Computed values

The reaction HexSH → C6H13S* + H* (by S-H scission, opening one of the surface's Si-O bonds; HexSH = hexanethiol) on non-crystalline SiO2 with 4.1 surface OH groups per square nanometer (10 Pa gas pressure, 1.45 nm² cell) was studied in transition-state theory on r²SCAN+rVV10 (remark: this method missed its lab check on sticking probabilities; a lower path may exist; one patch of a glass that a learned potential made; the saddle covers only part of the step; the slab has a lower form; with estimated vibrations), where its log10 of the prefactor of the reaction from the adsorbed state in s⁻¹ at 250 °C equals 12.3 and its decadic logarithm of the rate coefficient in s⁻¹ for reaction out of the adsorbed state at 250 °C equals -4.0.
Within scalar-relativistic Hartree-Fock, an isolated pair of neutral Sc and Rb atoms (lowest electronic state found, relative to the separate atoms) (remark: not checked against measurements) is found to have a pair interaction energy at an interatomic distance of 2 Å of 6.276 eV, a pair interaction energy at an interatomic distance of 2.2 Å of 3.979 eV, a pair interaction energy at an interatomic distance of 2.4 Å of 2.671 eV, a pair interaction energy at an interatomic distance of 2.6 Å of 1.860 eV, a pair interaction energy at an interatomic distance of 2.8 Å of 1.326 eV and a pair interaction energy at an interatomic distance of 3 Å of 0.961 eV.
Within rev-vdW-DF2//r²SCAN+rVV10, the reaction HfI4 → HfI4* (between the inhibitors) at a full inhibitor layer of ethanol (bound by EtOH → C2H5O* + ½ H2; 5.7 per nm²), less one molecule per cell, on bare (0001) face of ruthenium (surface cell area 1.57 nm²) (remark: not checked against measurements; the inhibitors move aside, over an unknown barrier; the top may be a constrained point on the way into the layer) is found to have an apparent barrier (transition state vs. separated reactants) of -0.39 eV.
gaseous InHI2 (name: hydridodiiodoindium) was studied in binary-encounter-Bethe (BEB) theory on Hartree-Fock orbitals with an ωB97M-V threshold (remark: not checked against measurements), where its total EI cross section (10 eV) equals 0.121 Å², its total EI cross section (12 eV) equals 1.53 Å², its total EI cross section (15 eV) equals 4.40 Å², its total EI cross section (20 eV) equals 8.14 Å², its total EI cross section (30 eV) equals 12.1 Å² and its total EI cross section (50 eV) equals 14.4 Å².
pseudomorphic Pt on single-layer MoS2 was studied in rev-vdW-DF2 (remark: the same calculation in r2SCAN+rVV10 missed its lab check on wetting; the program warned about an electronic state), where its energy released per atom on forming the first monolayer from free gas-phase atoms (positive if exothermic) equals 4.09 eV.
Within r2SCAN meta-GGA, a Zn atom (bonded to 5 O; 3.70 Å from the defect) at an O vacancy (charge +2; the missing O was bonded to 1 In and 2 Ga; nearest metals In at 2.0 Å, Ga at 2.7 Å, Ga at 3.0 Å, Ga at 3.2 Å and Ga at 3.7 Å) in InGaZnO4 in a low-density amorphous state at 4.75 g/cm³ (remark: not checked against measurements; a learned potential made the glass; includes a lasting rearrangement of the glass; without the cell's charged background, about 0.2 eV higher per unit of positive charge; with the core hole its sign may differ) is found to have an initial-state Zn 1s core-level shift (CLS) from the mean Zn binding energy in the defect-free film of 0.06 eV and an initial-state ΔBE(Zn 1s) vs. the same atom without the defect of 0.09 eV.
gaseous Mo(OMe)3⁻ (triplet, anion of: trimethoxomolybdenum) was studied in ωB97X-D3(BJ), where its distance between the central Mo atom and a coordinating O atom equals 1.936 Å and its ∠O–Mo–O equals 120 deg.
interstitial O at the metastable form of the coincidence interface of Al-terminated θ-CuAl2(001) with N-terminated WC-type TaN(0001) (one solute atom per 1.08 nm², matched at 3:15 surface cells, rotated by 15°, TaN strained by 0.1% and -3.7%) was studied in r2SCAN meta-GGA (remark: not checked against measurements; an idealized interface, with no sites tried inside the TaN; the clean interface may be only metastable; a lower structure may exist; the fracture surfaces are metastable; the host has moments that may be an artifact; the conductor would break within itself first), where its ΔEFS of an interstitial solute, bulk CuAl2 site to TaN fracture surface (negative if bound) equals 0.73 eV.
Within r²SCAN + SOC + Boltzmann transport with a constant relaxation time, tetragonal Sc2RuIn [P4/mmm] (r2SCAN-relaxed structure) (remark: the same calculation in r2SCAN missed its lab check on Hall coefficients for a constant mean free path) is found to have an ordinary RH (B ∥ a, B → 0, 295 K) of 2.60 ×10⁻¹⁰ m³/C, a low-field ordinary RH (295 K, H ∥ c) of 5.92 ×10⁻¹⁰ m³/C and a direction-averaged initial slope dρ_H/dB of the ordinary Hall resistivity at 295 K (negative if electron-like) of 3.71 ×10⁻¹⁰ m³/C.
Within DFT (PBEsol), the (01-19) surface of Ti [P63/mmc] (unreconstructed, vicinal to (0001)) (remark: not checked against measurements) is found to have a work function of 4.09 eV. In experiments on Ti (hcp, P63/mmc), the work function is 4.33 eV.
Within RPBE//rev-vdW-DF2, surface decomposition of MoF5* to MoF4* + F* on the Si termination of Mo3Si(110) (remark: this method puts whole depositions too far uphill; a bond is so stretched that an adsorbate may be little more than its pieces) is found to have a reaction energy with each species adsorbed separately of -0.98 eV.
An In_Al center in B2 nickel monoaluminide [Pm-3m] was studied in RPBE (remark: not checked against measurements), where its isotropic elastic dipole (positive for lattice expansion) equals 7.4 eV.